Calculated properties

W2MoMn6 (Fmmm) / r²SCAN (remark: doubtful) / average distance d_avg from W to the 14 nearest atoms 2.817 Å